1. Ti3Ir4In in P4/mmm, V_Ti^0 center (site 3 of 3), 32 atoms per supercell, pure elements as reference: HSE (remark: doubtful: it includes the strain energy of another functional's geometry) formation energy E_f 3.54 eV
2. TaNbWAl9 in Fmm2, W_Al^0 center (next to 8 Al, 2 Nb and 2 Ta), 36 atoms per supercell, pure elements as reference: PET-OMAD-S (machine-learned potential) formation energy E_f 1.52 eV
3. ScBi3S6 in P21/m, V_Bi^0 center (site 1 of 3), 40 atoms per supercell, pure elements as reference: revTPSS (remark: doubtful: it includes the strain energy of another functional's geometry) formation energy E_f 2.68 eV
4. Zr2Rh3Si in R-3m, neutral Si-on-Rh antisite, 24-atom cell, from the pure elements: GGA-PBEsol formation energy E_f 0.34 eV
5. Ti6NbMoC4 in R3m, neutral C vacancy (next to 1 Mo, 1 Nb and 4 Ti), 24-atom cell, from the pure elements: GGA-PBEsol formation energy E_f 2.57 eV
6. TiPd6In in P4/mmm, V_Pd^0 center (next to 2 In, 8 Pd and 2 Ti), 32 atoms per supercell, pure elements as reference: LDA (remark: doubtful: it includes the strain energy of another functional's geometry) formation energy E_f 2.20 eV
7. LaSc5Rh4 in P4/mmm, neutral Rh vacancy (site 1 of 2), 40-atom cell, from the pure elements: r2SCAN+SOC (remark: doubtful: it includes the strain energy of another functional's geometry) formation energy E_f 2.60 eV
8. Cd6SeTe5 in P1, V_Te^0 center (site 4 of 5), 24 atoms per supercell, pure elements as reference: HSE formation energy E_f 2.78 eV
9. TlHSnF6 in P1, V_Tl^0 center, 36 atoms per supercell, pure elements as reference: optPBE-vdW (remark: doubtful: it includes the strain energy of another functional's geometry) formation energy E_f 4.34 eV
10. V2NbMoTe8 in Pmm2, Vac_V^0 center (site 2 of 2), 24 atoms per supercell, pure elements as reference: r²SCAN (remark: doubtful: it includes the strain energy of another functional's geometry) formation energy E_f 2.66 eV
11. Ag2Al in P-62m, Ag_Al^0 center (site 2 of 2), 27-atom cell, Al-rich growth conditions: PET-OMAD-S (machine-learned potential) formation energy E_f 0.39 eV
12. CaPt3P in Pm, V_Pt^0 center (9-fold site), 30 atoms per supercell, pure elements as reference: r²SCAN formation energy E_f 1.21 eV
13. ScGa3Al2N6 in P-4m2, Ga_Al^0 center, 48 atoms per supercell, pure elements as reference: r2SCAN+rVV10 formation energy E_f 1.88 eV
14. K5CoSeO2 in P4/mmm, V_O^0 center, 36 atoms per supercell, pure elements as reference: HSE (remark: doubtful: it includes the strain energy of another functional's geometry) formation energy E_f 5.89 eV
15. CsCu4Se3 in P4/mmm, V_Se^0 center (4-fold site), 32 atoms per supercell, pure elements as reference: SOGGA (remark: doubtful: it includes the strain energy of another functional's geometry) formation energy E_f 2.53 eV
16. Mg3Ag2Al7 in R-3m, V_Mg^0 center (20-fold site), 48 atoms per supercell, pure elements as reference: HSE (remark: doubtful: it includes the strain energy of another functional's geometry) formation energy E_f 1.04 eV
17. MgHfRh4Zn2 in P4/mmm, V_Mg^0 center, 32 atoms per supercell, pure elements as reference: GGA-PBEsol formation energy E_f 3.22 eV
18. GeAl2O4 in Ama2, neutral Ge interstitial, 42-atom cell, from the pure elements: GGA-PBEsol formation energy E_f 3.56 eV
19. LaPt2ZnSi in P4/nmm, C_i^0 center, 30 atoms per supercell, pure elements as reference: r2SCAN+D3(BJ) (remark: doubtful: it includes the strain energy of another functional's geometry) formation energy E_f 1.30 eV
20. La3Al4Si6 in P-3m1, V_La^0 center (12-fold site), 52 atoms per supercell, pure elements as reference: r2SCAN+SOC (remark: doubtful: it includes the strain energy of another functional's geometry) formation energy E_f 3.99 eV
21. TaNi3 in P63/mmc, V_Ni^0 center, 24-atom cell, Ni-rich growth conditions: r²SCAN formation energy E_f 1.96 eV
22. TiTa3Co7Cu in P3m1, neutral Co vacancy (next to 6 Co), 36-atom cell, from the pure elements: OFR2 (remark: doubtful: it includes the strain energy of another functional's geometry) formation energy E_f 2.35 eV
23. In3GaAl3As7 in Imm2, V_As^0 center (site 2 of 7), 28 atoms per supercell, pure elements as reference: HSE (remark: doubtful: it includes the strain energy of another functional's geometry) formation energy E_f 4.09 eV
24. MgPd4Zn3 in P4/mmm, Pd_Mg^0 center, 32 atoms per supercell, pure elements as reference: GGA-PBEsol formation energy E_f 1.04 eV
25. Ca2IrSn8 in P4/mmm, neutral Sn vacancy (site 1 of 3), 33-atom cell, from the pure elements: GGA-PBEsol formation energy E_f 0.95 eV
26. LaIrSbO in P4/nmm, Sb_Ir^0 center, 32 atoms per supercell, pure elements as reference: r²SCAN formation energy E_f 2.30 eV
27. Sr2Pt4AlGe3 in P-4m2, V_Ge^0 center (5-fold site), 30 atoms per supercell, pure elements as reference: HSE (remark: doubtful: it includes the strain energy of another functional's geometry) formation energy E_f 1.68 eV
28. ZrV4W in F-43m, Vac_Zr^0 center, 24 atoms per supercell, pure elements as reference: GGA-PBEsol formation energy E_f 5.47 eV
29. Mg2LaSi2 in P4/mmm, neutral Si interstitial, 40-atom cell, from the pure elements: r²SCAN formation energy E_f 2.53 eV
30. Ba2CoGe2O7 in P-421m, neutral H interstitial, 24-atom cell, from the pure elements: vdW-DF2 (remark: doubtful: it includes the strain energy of another functional's geometry) formation energy E_f 1.53 eV
31. InGa2AlAs4 in C2/m, As_Ga^0 center, 32 atoms per supercell, pure elements as reference: WC (remark: doubtful: it includes the strain energy of another functional's geometry) formation energy E_f 0.59 eV
32. Zr2SnPtSe8 in P3m1, V_Se^0 center (site 8 of 8), 36 atoms per supercell, pure elements as reference: MS-PBEl (remark: doubtful: it includes the strain energy of another functional's geometry) formation energy E_f 1.89 eV